Computed values

Au2In2Mo9Se11 (C2/c), temperature: 300 by Boltzmann equation in r2SCAN => mean relative phonon linewidth at 300 K (r2SCAN) 7.0 %, relative coherence contribution to the lattice thermal conductivity at 300 K (r2SCAN) 64 %
AuBe₄Cu₈AgSi₄B₂S₂₀ (I4̄, tetragonal), temperature: 300 by Boltzmann equation in r2SCAN => mean relative phonon linewidth at 300 K (r2SCAN) 3.6 %, relative coherence contribution to the lattice thermal conductivity at 300 K (BTE, r2SCAN) 37.02 %
La₃SbO₃ (Pnma, orthorhombic), temperature: 300 by Boltzmann equation in r2SCAN => mean relative phonon linewidth at 300 K (r2SCAN) 8.9 %
Ta₂Mn₃O₈ (I4₁/a, tetragonal), temperature: 300 by Boltzmann equation in r2SCAN => mean relative phonon linewidth at 300 K (r2SCAN) 17.1 %
K4Ga3AlO8 (Pca21), temperature: 300 by Boltzmann equation in r2SCAN => mean relative phonon linewidth at 300 K (r2SCAN) 5.9 %
AuBe₅Cu₉Si₅S₂₀ (I4̄, tetragonal), temperature: 300 by Boltzmann equation in r2SCAN => mean relative phonon linewidth at 300 K (r2SCAN) 3.1 %
WZnN₂ (P6₃mc, hexagonal), temperature: 300 by Boltzmann equation in r2SCAN => mean relative phonon linewidth at 300 K (r2SCAN) 1.2 %, relative coherence contribution to the lattice thermal conductivity at 300 K (BTE, r2SCAN) 1.56 %
Al₃Ga₃Os₄Ru₅Si₉ (P1̄, triclinic), temperature: 300 by Boltzmann equation in r2SCAN => mean relative phonon linewidth at 300 K (r2SCAN) 1.1 %, relative coherence contribution to the lattice thermal conductivity at 300 K (BTE, r2SCAN) 8.63 %
VLiS₂ (P6₃/mmc, hexagonal), temperature: 300 by Boltzmann equation in r2SCAN => mean relative phonon linewidth at 300 K (r2SCAN) 1.3 %, relative coherence contribution to the lattice thermal conductivity at 300 K (BTE, r2SCAN) 1.94 %